{"compound": "a-InGaZnO4 (low density, 5.24 g/cc)", "system": "O atom (bonded to 2 In and 2 Zn; to 2 In and 1 Zn without the defect; 3.17 Å from the defect) at interstitial H (charge +1; as a hydroxyl; nearest metals In at 2.6 Å, Zn at 2.7 Å, Zn at 2.7 Å, Zn at 2.7 Å and Ga at 3.3 Å)", "method": "HSE06 on r²SCAN geometries", "remark": "such values missed their lab check; a learned potential made the glass", "quadrupole coupling C_Q of ¹⁷O [MHz]": -2.85}